{"formula": "Eu₅Sn₃S₁₂", "sg": "#26", "xc": "r2SCAN", "size of the spin moment per europium atom with spin-orbit interaction included [μ_B]": 6.54, "total spin moment (SOC included) [μB per formula unit]": 32.89}
{"formula": "Fe2CoPt8", "sg": "C2/m", "xc": "r2SCAN", "size of the spin moment per iron atom with spin-orbit interaction included [μ_B]": 3.42, "size of the spin moment per cobalt atom with spin-orbit interaction included [μ_B]": 2.24, "size of the spin moment per platinum atom with spin-orbit interaction included [μ_B]": 0.32, "total spin moment (SOC included) [μB per formula unit]": 11.22}
{"formula": "Cm₄VO₄Se₄", "sg": "#12", "xc": "r2SCAN", "magnitude of the Cm spin magnetic moment with spin-orbit coupling [μ_B]": 6.16, "size of the spin moment per vanadium atom with spin-orbit interaction included [μ_B]": 0.80}
{"formula": "FrAmSe₂", "sg": "#166", "xc": "r2SCAN+rVV10", "size of the spin moment per americium atom with spin-orbit interaction included [μ_B]": 5.80, "total spin moment (SOC included) [μB per formula unit]": 5.85}
{"formula": "Na₂NpHfN₄", "sg": "#10", "xc": "r2SCAN", "size of the spin moment per neptunium atom with spin-orbit interaction included [μ_B]": 1.00}
{"formula": "KMgNpCl₆", "sg": "#163", "xc": "r2SCAN+rVV10", "size of the spin moment per neptunium atom with spin-orbit interaction included [μ_B]": 3.56, "total spin moment (SOC included) [μB per formula unit]": 3.88}
{"formula": "Gd₆CoTe₂", "sg": "#189", "xc": "r2SCAN+rVV10", "size of the spin moment per cobalt atom with spin-orbit interaction included [μ_B]": 1.31, "total spin moment (SOC included) [μB per formula unit]": 46.06}
{"formula": "Ni₅RuPt₆", "sg": "#71", "xc": "r2SCAN", "size of the spin moment per ruthenium atom with spin-orbit interaction included [μ_B]": 1.43, "size of the spin moment per platinum atom with spin-orbit interaction included [μ_B]": 0.34, "total spin moment (SOC included) [μB per formula unit]": 7.52}
{"formula": "CeAm₂N₃", "sg": "#71", "xc": "r2SCAN", "size of the spin moment per cerium atom with spin-orbit interaction included [μ_B]": 0.49, "size of the spin moment per americium atom with spin-orbit interaction included [μ_B]": 5.45, "size of the spin moment per nitrogen atom with spin-orbit interaction included [μ_B]": 0.21, "total spin moment (SOC included) [μB per formula unit]": 12.60}
{"formula": "Fr₂TlCrF₆", "sg": "#225", "xc": "r2SCAN+U", "size of the spin moment per chromium atom with spin-orbit interaction included [μ_B]": 2.42, "total spin moment (SOC included) [μB per formula unit]": 3.00}
{"formula": "UTeI", "sg": "Pmmn", "xc": "r2SCAN+rVV10", "size of the spin moment per uranium atom with spin-orbit interaction included [μ_B]": 2.67}
{"formula": "NiHfF₆", "sg": "#225", "xc": "r2SCAN+U", "size of the spin moment per nickel atom with spin-orbit interaction included [μ_B]": 1.77}
{"formula": "Fr₃KHg₂F₉", "sg": "#164", "xc": "r2SCAN", "size of the spin moment per mercury atom with spin-orbit interaction included [μ_B]": 0.16, "total spin moment (SOC included) [μB per formula unit]": 0.97}
{"formula": "Ba₂UPuO₆", "sg": "#87", "xc": "r2SCAN+U", "size of the spin moment per uranium atom with spin-orbit interaction included [μ_B]": 0.87, "size of the spin moment per plutonium atom with spin-orbit interaction included [μ_B]": 4.15}
{"formula": "GdCuPb", "sg": "P63mc", "xc": "r2SCAN", "size of the spin moment per gadolinium atom with spin-orbit interaction included [μ_B]": 7.09}
{"formula": "Fr₂NiF₅", "sg": "#123", "xc": "r2SCAN+U", "size of the spin moment per nickel atom with spin-orbit interaction included [μ_B]": 0.91}
{"formula": "RaSrAm₂O₆", "sg": "#11", "xc": "r2SCAN", "size of the spin moment per americium atom with spin-orbit interaction included [μ_B]": 4.40}
{"formula": "LaTi2Sn", "sg": "Cmcm", "xc": "r2SCAN", "size of the spin moment per lanthanum atom with spin-orbit interaction included [μ_B]": 0.24, "total spin moment (SOC included) [μB per formula unit]": 0.86}
{"formula": "Ra2VCl6", "sg": "P21/c", "xc": "r2SCAN+U+rVV10", "size of the spin moment per vanadium atom with spin-orbit interaction included [μ_B]": 2.44}
{"formula": "Y₃RhIr₂", "sg": "#65", "xc": "r2SCAN", "size of the spin moment per iridium atom with spin-orbit interaction included [μ_B]": 0.17}
{"formula": "Tl₂PbCu(NO₂)₆", "sg": "#69", "xc": "r2SCAN+U", "size of the spin moment per copper atom with spin-orbit interaction included [μ_B]": 0.55}
{"formula": "SrIn₂PaI₈", "sg": "#10", "xc": "r2SCAN+rVV10", "size of the spin moment per protactinium atom with spin-orbit interaction included [μ_B]": 0.96}
{"formula": "FeNbTe2", "sg": "P21/c", "xc": "r2SCAN+rVV10", "size of the spin moment per iron atom with spin-orbit interaction included [μ_B]": 2.51, "size of the spin moment per niobium atom with spin-orbit interaction included [μ_B]": 0.38, "total spin moment (SOC included) [μB per formula unit]": 1.99}
{"formula": "Ti₆Fe₅Pt", "sg": "#65", "xc": "r2SCAN", "size of the spin moment per titanium atom with spin-orbit interaction included [μ_B]": 0.71, "total spin moment (SOC included) [μB per formula unit]": 2.02}